First-principles data

HfSeTe, I substituting for Te in a sheet, 25% I
functional: PW91
remark: doubtful
work function: 4.4 eV

RuCo5 in P2/m, no. 10, (001)-oriented surface, 18.6 Å film
functional: DFT-PBE
work function: 5.0 eV